Formula  Case  Functional  Remark  Principal ¹¹B hyperfine coupling constant of smallest magnitude [MHz]  Boron-11 HFC principal value (second largest in magnitude) [MHz]  Largest-magnitude principal value of A(¹¹B) [MHz]  Core-polarization correction to the ¹¹B Fermi-contact hyperfine coupling [MHz]
hexagonal boron nitride  nitrogen antisite on the boron site ($\mathrm{N_{B}}$), at the measured lattice, charge +1, spin 1/2, about D3h symmetry, nucleus: B with 3 N at 1.42 to 1.48 Å, 2.5 Å from the atom with the most spin, mean of 6 alike  HSE06  in a test radical the isotropic part was over 25% off the all-electron value  -2.02  -3.82  -5.02  -0.34